Calculated properties

| Crystal | Space group | Theory | Result |
|---|---|---|---|
| ordered Mg0.5Zn0.5Rh | P4/mmm, no. 123 | r²SCAN | average Mg Bader charge 1.60 e; average Rh Bader charge -0.97 e; average Zn Bader charge 0.34 e |
| Sr3Ag7Zn2 | R-3m, no. 166 | r²SCAN | zinc electric field gradient (Vzz) -3.13 ×10²¹ V/m²; Zn-site field-gradient asymmetry parameter 0.00; size of the Zn NMR quadrupolar coupling CQ 9.24 MHz; Zn NQR frequency ν_NQR (highest line) 2.77 MHz |
| Mg3Hf2 | R-3m, no. 166 | r²SCAN | 450 nm reflectance 68 %; 550 nm reflectance 77 %; 633 nm reflectance 71 %; 650 nm reflectance 71 % |
| K3USi2O8 | P-3m1, no. 164 | r2SCAN+U shifted to the HSE06 gap | direct optical absorption onset E_onset at 1 μm⁻¹ 4.13 eV; theoretical E_onset − Eg 0.13 eV; direct optical absorption onset E_onset at 10 μm⁻¹ 4.22 eV; absorption coefficient at 589 nm from direct transitions 0.00 per μm; theoretical maximum power conversion efficiency of a 0.5 μm thick solar cell from direct absorption 0.0 % |